Within DD-r2SCAN, the (Ti<sub>Hf</sub>–V<sub>O</sub>) defect complex in monoclinic HfO<sub>2</sub> (lowest-energy configuration for each charge state) (remark: the supercell may bias an open shell's anisotropy; not checked against measurements) is found to have a slope of the formation energy with tensile biaxial strain in the (001) plane (charge 0) of 52 meV/% and a slope of the formation energy with tensile strain under uniaxial stress along [100] (charge 0) of 5 meV/%.